Simulation summary

We ran DFT-r2SCAN on NiSiTe (space group Pca2_1, #29) and found that its reflectance at 450 nm is 61 %, its reflectance at 550 nm is 60 %, its reflectance at 633 nm is 59 % and its reflectance at 650 nm is 59 %.
When Tm2Au2In (space group P4/mbm, #127) is calculated with DFT-r2SCAN, the reflectance trough wavelength is 460 nm and the reflectance at the dip minimum is 45 %.
We ran DFT-r2SCAN on Sc5NiRh4 (space group P4/mmm) and found that its bulk modulus B_0 is 142 GPa.
When BaSrGa2Al2 (space group P4mm, #99) is calculated with DFT-r2SCAN, the Sr quadrupolar coupling magnitude is 23.8 MHz, the position of the highest-frequency peak in the strontium NQR spectrum is 3.97 MHz, the electric field gradient (EFG) V_zz at aluminum nuclei is -1.61 ×10²¹ V/m², the asymmetry parameter η of the Al EFG tensor is 0.24, the Al quadrupolar coupling magnitude is 5.72 MHz and the position of the highest-frequency peak in the aluminum NQR spectrum is 1.70 MHz.
We ran DFT-r2SCAN on RaF2 (space group Fm-3m) and found that its splitting of the top two valence bands is 0.00 eV.
We ran DFT-r2SCAN on TiVMn2 (space group P4/mmm) and found that its formation energy per atom is -0.16 eV per atom.
When CaNb(PO4)2 (space group C2/m) is calculated with r2SCAN shifted to the HSE06 gap, the long-wavelength index of refraction is 1.76, the ion-clamped dielectric constant is 3.11, the index of refraction at 589 nm is 1.80, the optical birefringence (λ → ∞) is 0.057, the double refraction for 589 nm light is 0.078 and the photon energy at which the direct absorption coefficient reaches 1 μm⁻¹ is 2.49 eV.
When Sc3Pt12Al (space group P4/mmm, #123) is calculated with DFT-r2SCAN, the ε_2^inter(0.5 eV) is 57, the ε_2^inter(0.75 eV) is 37, the ε_2^inter(1 eV) is 25, the ε_2^inter(1.25 eV) is 26, the ε_2^inter(1.5 eV) is 23 and the ε_2^inter(2 eV) is 28.
We ran DFT-r2SCAN on Ca2Ni2Ge (space group Fdd2, #43) and found that its volume per atom is 19.1 Å³ per atom.
When NbVMoFe (space group F-43m) is calculated with DFT-r2SCAN, the occupation n_4d per Nb atom is 4.3, the occupied Nb 4d band center relative to the Fermi level is -2.55 eV, the occupation n_3d per V atom is 3.8, the occupied V 3d band center relative to the Fermi level is -1.95 eV, the occupation n_4d per Mo atom is 5.5 and the occupied Mo 4d band center relative to the Fermi level is -2.34 eV.
We ran r2SCAN+rVV10 on NaGa2PaCl8 (space group P2/m, #10) and found that its volume per atom is 30.1 Å³ per atom.
When La3Ni3Ir (space group Cmcm, #63) is calculated with DFT-r2SCAN, the perceptual lightness L* is 80, the CIE a* is 0.00, the b* value is 2 and the chroma in the CIE L*a*b* colour space is 2.
We ran DFT-r2SCAN on La2Ni3SnGe4 (space group P-4m2, #115) and found that its ε_2^inter(3 eV) is 13 and its ε_2^inter(5 eV) is 12.
When Rb2CaGeI6 (space group Fm-3m, #225) is calculated with DFT-HSE06, the calculated smallest direct band-gap energy E_g,dir is 3.38 eV, the calculated E_gap with SO coupling is 3.19 eV and the calculated lowest direct energy gap with spin–orbit effects is 3.19 eV.
We ran r2SCAN+U on CaFeO3 (space group P-1) and found that its mean Bader atomic volume of calcium is 12.6 Å3, its mean Bader atomic volume of iron is 7.1 Å3 and its mean Bader atomic volume of oxygen is 14.8 Å3.
When La2AlCrO6 (space group C2/m, #12) is calculated with DFT-HSE06, the largest sphere-integrated Cr moment magnitude is 2.41 μB.
We ran r2SCAN+rVV10 on C24H12B2N4S4 (space group P-1) and found that its effective electron mass along a direction 10° from [010] is 1.6 m_e, its electron effective mass in a direction tilted 13 degrees from the a axis is 10 m_e and its electron effective mass along a direction 13° from [001] is 15 m_e.
When AgSBr (space group C2/m, #12) is calculated with DFT-HSE06, the calculated energy band gap is 0.00 eV.
We ran DFT-r2SCAN on Sr2PtSn6 (space group P-3m1, #164) and found that its electric field gradient (EFG) V_zz at strontium nuclei is 0.54 ×10²¹ V/m², its asymmetry parameter η of the Sr EFG tensor is 0.00, its Sr quadrupolar coupling magnitude is 3.98 MHz, its position of the highest-frequency peak in the strontium NQR spectrum is 0.663 MHz, its electric field gradient (EFG) V_zz at tin nuclei is -9.85 ×10²¹ V/m² and its asymmetry parameter η of the Sn EFG tensor is 0.62.
We ran DFT-r2SCAN on Hf2N2Se (space group P-3m1, #164) and found that its rigidity modulus is 88.1 GPa, its Young's modulus E is 225 GPa, its Poisson ratio is 0.28, its mass per unit volume is 10.3 g/cm^3, its bulk modulus of elasticity is 168 GPa and its Ranganathan–Ostoja-Starzewski anisotropy index is 0.29.
When NpHICl (space group R3m, #160) is calculated with r2SCAN+rVV10 shifted to the HSE06 gap, the photon energy at which the direct absorption coefficient reaches 1 μm⁻¹ is 3.46 eV, the calculated onset energy in excess of the band gap E_g is 0.00 eV, the photon energy at which the direct absorption coefficient reaches 10 μm⁻¹ is 3.47 eV, the α_direct at λ = 589 nm is 0.00 per μm and the photovoltaic efficiency limit of a 0.5 μm film from direct optical transitions is 1.4 %.
We ran DFT-r2SCAN on Pt5CuZn6 (space group P2/m, #10) and found that its plasma frequency ω_p is 6.57 eV, its square root of the mean-square Fermi velocity is 10.8 ×10⁵ m/s, its ρλ is 12.8 ×10⁻¹⁶ Ω m², its lowest Drude plasma frequency is 5.72 eV, its largest principal plasma frequency is 7.93 eV and its ρλ product along the best axis is 9.00 ×10⁻¹⁶ Ω m².
We ran r2SCAN+rVV10 on TlAlSnTe3 (space group Cmcm, #63) and found that its occupation n_5p per Sn atom is 1.9, its occupation n_5s per Te atom is 1.7, its centroid of the occupied Te 5s PDOS (E_VBM = 0) is -11.53 eV, its occupation n_5p per Te atom is 4.3 and its centroid of the occupied Te 5p PDOS (E_VBM = 0) is -3.06 eV.
When SrNiGe (space group P2_13, #198) is calculated with DFT-r2SCAN, the absorption cross section per unit volume of a small sphere in water from 400 to 700 nm is 25 μm²/μm³ and the absorption cross section per unit volume of a small sphere in water from 700 to 1350 nm is 6.0 μm²/μm³.